- SiMe3(OH) adsorbed on amorphous SiO2 with 4.1 OH per nm², molecular adsorption, coverage 0.69 nm⁻²: RPBE-D3//r2SCAN+rVV10 (remark: the same calculation in r2SCAN+rVV10 missed its lab check; one small patch, and a learned potential made the glass; the surface is metastable, as it has a lower form) adsorption energy, negative when adsorption is favourable -1.07 eV
- HF adsorbed on NH₂/NH₃-terminated GaN(0001), 3 NH₂ and 1 NH₃ per 4 top Ga atoms, molecular adsorption, coverage 0.95 nm⁻²: RPA+rSE@PBEsol//r2SCAN+rVV10 (remark: not checked against measurements; the slab has an unscreened polarization field; at best metastable, as a reacted form is lower in r2SCAN+rVV10) adsorption energy, negative when adsorption is favourable -0.42 eV
- atomic I adsorbed on Ir(111): RPBE//rev-vdW-DF2 (remark: the same calculation in rev-vdW-DF2 missed its lab check) surface binding energy of the adsorbate, Eb (negative if bound) -2.37 eV, formation energy relative to HI(g) and H₂(g) -1.34 eV
- atomic F adsorbed on TiN(111), with a full layer of O in the places of the next N, and H on one O in three, coverage 1.08 per nm²: r2SCAN+rVV10 (remark: not checked against measurements; an idealized termination; a bond of the surface opens) adsorption energy, negative when adsorption is favourable -4.32 eV, adsorption energy referenced to half a gas-phase F₂ molecule -3.46 eV